Relaxed structures from a DFT study of the reaction O-Cu(dmap)* + HCOOH → O-Cu(O2CH)* + Hdmap (co-reactant's ligand exchange; following O-H* + Cu(dmap)2 → O-Cu(dmap)* + Hdmap; the grafted Cu is bonded to one O and one OH of the surface; dmap = 1-dimethylamino-2-propoxo) on α-cristobalite SiO2(101) with 4.9 single silanols per nm²

They can include metastable forms and reference structures, such as a clean host or a free molecule. Learned potentials proposed many of the starting structures, and made any amorphous part.

A slab (CCuH16O66Si32, net moment 1 μB), relaxed in r2SCAN+rVV10 with the first 40 atoms held:
116
Lattice="12.8567 0 0 -2.0524 12.6918 0 0 0 25" pbc="T T F"
H 7.08 2.814 6
H 3.353 5.987 6
H -0.375 9.16 6
H 8.755 12.333 6
H 1.73 0.184 6.474
H 10.859 3.357 6.474
H 7.132 6.53 6.474
H 3.405 9.703 6.474
O 5.86 1.102 7.332
O 2.133 4.275 7.332
O 11.262 7.448 7.332
O 7.535 10.621 7.332
Si 6.589 2.542 7.355
Si 2.862 5.715 7.355
Si -0.866 8.888 7.355
Si 8.264 12.061 7.355
Si 2.254 0.294 7.843
O 9.266 0.518 7.774
Si 11.383 3.467 7.843
O 5.539 3.691 7.774
Si 7.656 6.64 7.843
O 1.812 6.864 7.774
Si 3.929 9.813 7.843
O 10.942 10.037 7.774
O 0 2.816 7.898
O 9.129 5.989 7.898
O 5.402 9.162 7.898
O 1.675 12.335 7.898
Si 5.232 0.017 8.345
O 2.383 1.84 8.29
Si 1.505 3.19 8.345
O 11.512 5.013 8.29
Si 10.634 6.363 8.345
O 7.785 8.186 8.29
Si 6.907 9.536 8.345
O 4.058 11.358 8.29
O 7.806 2.577 8.414
O 4.078 5.75 8.414
O 0.351 8.923 8.414
O 9.48 12.096 8.414
Si 9.106 1.719 8.85
Si 5.377 4.893 8.85
Si 1.647 8.063 8.85
O 10.408 2.674 8.865
O 6.679 5.849 8.864
O 2.953 9.017 8.865
Si 10.783 11.238 8.854
O -0.774 12.197 8.862
O 5.245 0.67 9.819
O 1.551 3.825 9.827
O 10.646 7.002 9.826
O 6.904 10.171 9.835
O 8.919 1.134 10.347
O 5.19 4.314 10.346
O 1.425 7.466 10.331
O 10.618 10.664 10.353
O 0.109 2.145 11.222
Si 4.592 0.4 11.262
Si 0.893 3.561 11.271
O 9.244 5.348 11.293
Si 10.023 6.768 11.294
O 5.498 8.504 11.295
Si 6.304 9.905 11.307
O 1.823 11.648 11.265
O 3.572 1.586 11.649
O -0.126 4.759 11.618
O 9.014 7.973 11.654
O 5.27 11.094 11.712
Si 1.963 7.643 11.847
Si 9.454 1.353 11.86
Si 5.712 4.505 11.867
Si -1.714 10.859 11.877
O 3.434 6.989 11.988
O 10.913 0.708 12.072
O 7.177 3.865 12.063
O -0.248 10.225 12.089
O 9.576 2.913 12.233
O 2.126 9.202 12.228
Si 12.455 1.093 12.349
O 5.832 6.062 12.273
O -1.592 12.428 12.253
O 5.797 0.455 12.357
O 2.046 3.553 12.408
Si 8.708 4.271 12.381
O 11.217 6.779 12.382
Si 4.948 7.407 12.359
O 7.483 9.933 12.402
Si 1.299 10.587 12.398
Si 5.077 12.309 12.745
O 8.408 0.582 12.839
Si 3.391 2.74 12.779
O 4.673 3.721 12.829
Si -0.344 5.892 12.759
O 0.946 6.867 12.836
Si 8.826 9.109 12.802
O 10.091 10.11 12.841
O -0.228 1.784 13.817
O 8.807 4.869 13.882
O 5.137 7.964 13.875
O 1.561 11.185 13.859
H 4.752 8.813 14.108
O 3.146 2.063 14.235
H 9.683 5.086 14.223
O -0.685 5.182 14.181
H 0.608 1.622 14.267
H -0.389 4.273 14.301
O 8.69 8.477 14.281
O 4.698 11.722 14.25
H 7.919 7.932 14.461
Cu 2.787 12.224 14.62
H 3.859 2.059 14.889
H 5.113 12.235 15.069
O 5.228 0.961 15.754
O 7.379 0.463 16.172
C 6.368 1.154 16.322
H 6.397 2.023 16.993

A slab (CCuH16O66Si32, net moment 1 μB), relaxed in r2SCAN+rVV10 with the first 40 atoms held:
116
Lattice="12.8567 0 0 -2.0524 12.6918 0 0 0 25" pbc="T T F"
H 7.08 2.814 6
H 3.353 5.987 6
H -0.375 9.16 6
H 8.755 12.333 6
H 1.73 0.184 6.474
H 10.859 3.357 6.474
H 7.132 6.53 6.474
H 3.405 9.703 6.474
O 5.86 1.102 7.332
O 2.133 4.275 7.332
O 11.262 7.448 7.332
O 7.535 10.621 7.332
Si 6.589 2.542 7.355
Si 2.862 5.715 7.355
Si -0.866 8.888 7.355
Si 8.264 12.061 7.355
Si 2.254 0.294 7.843
O 9.266 0.518 7.774
Si 11.383 3.467 7.843
O 5.539 3.691 7.774
Si 7.656 6.64 7.843
O 1.812 6.864 7.774
Si 3.929 9.813 7.843
O 10.942 10.037 7.774
O 0 2.816 7.898
O 9.129 5.989 7.898
O 5.402 9.162 7.898
O 1.675 12.335 7.898
Si 5.232 0.017 8.345
O 2.383 1.84 8.29
Si 1.505 3.19 8.345
O 11.512 5.013 8.29
Si 10.634 6.363 8.345
O 7.785 8.186 8.29
Si 6.907 9.536 8.345
O 4.058 11.358 8.29
O 7.806 2.577 8.414
O 4.078 5.75 8.414
O 0.351 8.923 8.414
O 9.48 12.096 8.414
Si 9.099 1.717 8.85
O 10.409 2.666 8.867
Si 5.377 4.892 8.85
O 6.681 5.846 8.865
Si 1.65 8.068 8.855
O 2.956 9.018 8.863
Si 10.779 11.241 8.854
O -0.773 12.194 8.864
O 5.265 0.663 9.821
O 1.554 3.807 9.833
O 10.66 6.964 9.848
O 6.951 10.164 9.827
O 8.846 1.137 10.334
O 5.172 4.315 10.344
O 1.45 7.523 10.363
O 10.576 10.703 10.362
O 0.129 2.108 11.249
O 1.858 11.599 11.218
Si 4.649 0.344 11.271
Si 0.909 3.526 11.278
O 9.272 5.258 11.284
Si 10.034 6.687 11.311
O 5.546 8.46 11.253
Si 6.327 9.88 11.282
O -0.11 4.724 11.63
O 5.29 11.065 11.636
O 3.587 1.503 11.662
O 9.025 7.887 11.687
Si 9.409 1.274 11.843
O 10.886 0.625 11.908
Si 5.705 4.476 11.864
Si 1.979 7.684 11.886
Si -1.749 10.848 11.885
O 7.168 3.822 12.024
O 3.453 7.05 12.038
O -0.268 10.231 12.019
Si 12.378 1.061 12.334
O 9.554 2.825 12.282
O 5.813 6.026 12.299
O 5.825 0.388 12.376
O 2.076 3.529 12.402
Si 8.696 4.2 12.375
O 11.201 6.655 12.437
Si 4.994 7.414 12.365
O 2.081 9.225 12.363
O 7.497 9.885 12.39
Si 1.26 10.624 12.383
O -1.641 12.401 12.363
O 8.424 0.47 12.843
Si 3.408 2.681 12.75
O 4.674 3.67 12.819
Si -0.298 5.853 12.777
O 0.966 6.853 12.84
Si 8.821 9.048 12.81
O 10.101 10.033 12.842
Si 5.075 12.201 12.771
O 12.455 1.714 13.82
O 1.446 11.379 13.793
H 12.16 2.624 13.934
O 8.749 4.823 13.868
O 5.244 8.014 13.855
H 5.022 8.935 14.035
O 3.18 1.971 14.211
O -0.534 5.109 14.21
H 9.577 5.169 14.21
O 4.802 11.478 14.204
O 8.658 8.431 14.293
Cu 2.734 0.13 14.536
H 7.819 8.004 14.49
H 3.87 11.453 14.453
H 0.219 4.961 14.789
H 2.49 2.456 14.931
O 1.572 2.753 15.836
O 1.551 0.508 15.928
C 1.144 1.66 16.266
H 0.346 1.67 17.02

A slab (C5CuH27NO65Si32, net moment 1 μB), relaxed in r2SCAN+rVV10 with the first 40 atoms held:
131
Lattice="12.8567 0 0 -2.0524 12.6918 0 0 0 25" pbc="T T F"
H 7.08 2.814 6
H 3.353 5.987 6
H -0.375 9.16 6
H 8.755 12.333 6
H 1.73 0.184 6.474
H 10.859 3.357 6.474
H 7.132 6.53 6.474
H 3.405 9.703 6.474
O 5.86 1.102 7.332
O 2.133 4.275 7.332
O 11.262 7.448 7.332
O 7.535 10.621 7.332
Si 6.589 2.542 7.355
Si 2.862 5.715 7.355
Si -0.866 8.888 7.355
Si 8.264 12.061 7.355
Si 2.254 0.294 7.843
O 9.266 0.518 7.774
Si 11.383 3.467 7.843
O 5.539 3.691 7.774
Si 7.656 6.64 7.843
O 1.812 6.864 7.774
Si 3.929 9.813 7.843
O 10.942 10.037 7.774
O 0 2.816 7.898
O 9.129 5.989 7.898
O 5.402 9.162 7.898
O 1.675 12.335 7.898
Si 5.232 0.017 8.345
O 2.383 1.84 8.29
Si 1.505 3.19 8.345
O 11.512 5.013 8.29
Si 10.634 6.363 8.345
O 7.785 8.186 8.29
Si 6.907 9.536 8.345
O 4.058 11.358 8.29
O 7.806 2.577 8.414
O 4.078 5.75 8.414
O 0.351 8.923 8.414
O 9.48 12.096 8.414
Si 10.782 11.245 8.849
Si 9.099 1.716 8.854
O 10.407 2.668 8.866
Si 5.376 4.892 8.855
O 6.681 5.846 8.866
Si 1.648 8.066 8.856
O 2.957 9.012 8.864
O -0.771 12.195 8.864
O 5.272 0.683 9.805
O 1.568 3.816 9.829
O 10.645 6.979 9.84
O 6.943 10.146 9.837
O 8.868 1.129 10.342
O 5.176 4.328 10.358
O 1.416 7.52 10.36
O 10.592 10.718 10.364
Si 4.652 0.338 11.247
O 0.094 2.116 11.172
O 1.908 11.57 11.171
Si 0.893 3.521 11.258
O 9.249 5.295 11.297
Si 10.027 6.716 11.307
O 5.543 8.456 11.296
Si 6.322 9.879 11.298
O 3.562 1.476 11.616
O -0.113 4.729 11.604
O 9.027 7.925 11.689
O 5.292 11.07 11.65
Si 9.404 1.291 11.862
Si 5.668 4.474 11.895
Si 1.939 7.671 11.886
Si -1.727 10.906 11.877
O 10.885 0.664 11.985
O 3.415 7.034 12.009
O 7.146 3.866 12.086
O -0.248 10.301 12.056
O 5.841 0.435 12.33
Si 12.389 1.131 12.338
O 9.522 2.85 12.268
O 2.044 3.481 12.402
Si 8.687 4.23 12.391
O 5.748 6.019 12.362
O 11.215 6.715 12.407
Si 4.939 7.415 12.387
O 2.063 9.209 12.362
O 7.498 9.901 12.408
Si 1.31 10.65 12.385
O -1.636 12.455 12.363
Si 3.374 2.625 12.726
O 4.638 3.621 12.817
Si -0.332 5.837 12.764
Si 8.843 9.091 12.803
O 10.111 10.097 12.841
Si 5.056 12.224 12.766
O 8.419 0.477 12.86
O 0.931 6.847 12.854
O 12.503 1.933 13.737
O 1.569 11.41 13.766
O 8.815 4.855 13.883
O 5.121 8.03 13.881
H 4.935 8.965 14.022
O 3.149 1.807 14.146
H -0.489 4.112 14.155
H 9.704 5.033 14.209
O -0.615 5.073 14.173
O 4.696 11.521 14.192
O 8.749 8.5 14.309
H 3.734 11.504 14.329
H 0.194 1.507 14.472
H 8.024 7.895 14.493
H -1.104 9.586 14.529
Cu 0.336 12.456 14.664
H 2.557 2.197 14.805
H 0.589 9.299 14.994
C -0.393 9.607 15.35
O 1.15 0.871 15.526
H 10.532 11.253 15.509
H 11.321 0.634 15.879
N -0.303 10.967 15.907
H -0.732 8.913 16.128
C -1.637 11.448 16.336
C 0.467 0.254 16.602
H 1.638 10.646 16.614
C 11.927 0.827 16.766
H 11.98 1.906 16.915
C 0.679 10.981 17.004
H 10.879 10.879 17.212
H 0.787 11.987 17.405
H 1.027 0.44 17.533
H 11.428 0.385 17.631
H 0.359 10.306 17.807

A slab (CCuH16O66Si32, net moment 1 μB), relaxed in r2SCAN+rVV10 with the first 40 atoms held:
116
Lattice="12.8567 0 0 -2.0524 12.6918 0 0 0 25" pbc="T T F"
H 7.08 2.814 6
H 3.353 5.987 6
H -0.375 9.16 6
H 8.755 12.333 6
H 1.73 0.184 6.474
H 10.859 3.357 6.474
H 7.132 6.53 6.474
H 3.405 9.703 6.474
O 5.86 1.102 7.332
O 2.133 4.275 7.332
O 11.262 7.448 7.332
O 7.535 10.621 7.332
Si 6.589 2.542 7.355
Si 2.862 5.715 7.355
Si -0.866 8.888 7.355
Si 8.264 12.061 7.355
Si 2.254 0.294 7.843
O 9.266 0.518 7.774
Si 11.383 3.467 7.843
O 5.539 3.691 7.774
Si 7.656 6.64 7.843
O 1.812 6.864 7.774
Si 3.929 9.813 7.843
O 10.942 10.037 7.774
O 0 2.816 7.898
O 9.129 5.989 7.898
O 5.402 9.162 7.898
O 1.675 12.335 7.898
Si 5.232 0.017 8.345
O 2.383 1.84 8.29
Si 1.505 3.19 8.345
O 11.512 5.013 8.29
Si 10.634 6.363 8.345
O 7.785 8.186 8.29
Si 6.907 9.536 8.345
O 4.058 11.358 8.29
O 7.806 2.577 8.414
O 4.078 5.75 8.414
O 0.351 8.923 8.414
O 9.48 12.096 8.414
Si 9.101 1.716 8.849
Si 10.778 11.239 8.848
O 10.409 2.667 8.867
Si 5.379 4.893 8.851
O 6.681 5.848 8.865
Si 1.65 8.068 8.857
O 2.956 9.018 8.862
O -0.775 12.194 8.866
O 5.271 0.664 9.822
O 1.53 3.799 9.842
O 10.65 6.993 9.831
O 6.953 10.169 9.825
O 8.87 1.12 10.331
O 5.193 4.319 10.35
O 10.566 10.671 10.342
O 1.452 7.527 10.366
O 1.845 11.613 11.213
Si 4.649 0.35 11.27
O 0.129 2.139 11.32
Si 0.912 3.555 11.309
O 9.313 5.279 11.29
Si 10.038 6.726 11.301
O 5.544 8.479 11.258
Si 6.329 9.895 11.281
O 5.295 11.086 11.629
O 3.596 1.519 11.657
O -0.088 4.757 11.68
O 8.998 7.902 11.676
Si 9.425 1.277 11.841
O 10.896 0.612 11.947
Si 5.732 4.496 11.868
Si 1.983 7.695 11.89
Si -1.742 10.818 11.855
O 7.202 3.866 12.043
O 3.457 7.057 12.034
O -0.264 10.194 11.983
O 9.575 2.831 12.245
Si 12.4 1.037 12.343
O 5.821 6.047 12.298
O -1.614 12.378 12.302
O 5.819 0.387 12.384
O 2.106 3.553 12.407
Si 8.743 4.214 12.378
O 11.232 6.766 12.391
Si 4.993 7.429 12.367
O 2.102 9.243 12.352
O 7.497 9.909 12.393
Si 1.251 10.621 12.365
Si 3.435 2.701 12.741
O 8.425 0.491 12.842
O 4.707 3.677 12.821
Si -0.318 5.915 12.795
Si 8.816 9.059 12.805
O 10.102 10.04 12.835
Si 5.081 12.215 12.769
O 0.972 6.886 12.856
O 12.508 1.705 13.826
O 1.392 11.382 13.779
O 8.851 4.818 13.875
O 5.24 8.025 13.859
H 5.031 8.948 14.04
O 3.228 1.964 14.199
H 9.727 5.016 14.224
O -0.669 5.265 14.241
O 4.831 11.489 14.205
O 8.666 8.455 14.293
Cu 2.698 0.138 14.518
H 7.866 7.955 14.484
H 3.908 11.47 14.482
H 12.326 1.118 14.565
H -0.093 4.58 14.593
H 2.683 2.458 14.973
O 1.531 0.543 15.924
O 1.853 2.768 16.05
C 1.344 1.702 16.429
H 0.649 1.718 17.282
